Computed values

| Compound | Case | Functional | Minimum optical phonon frequency ω_min at the Γ point (imaginary modes negative) [cm⁻¹] | Mean κ_lat (T = 300 K) [W m⁻¹ K⁻¹] | Lattice thermal conductivity κ⊥ (normal to c) at 300 K [W m⁻¹ K⁻¹] | c-axis component of the lattice thermal conductivity tensor at 300 K [W m⁻¹ K⁻¹] | Tr(κL)/3 at 300 K with zero isotopic mass variance [W m⁻¹ K⁻¹] | lab value |
|---|---|---|---|---|---|---|---|---|
| 2H-carborundum | +4.5% shear strain between [1-100] and [0001] | DFT-r2SCAN | 270.9 | 455.4 | 481.0 | 404.0 | 513.5 | unstrained SiC (6H, P63mc): thermal conductivity 4.9 W/(cm K) (300 K), thermal conductivity 273 W/(m K) (single crystal, along c, 300 K, semi-insulating); unstrained SiC (α, P63mc): thermal conductivity 490 W/(m K) (in the basal plane) |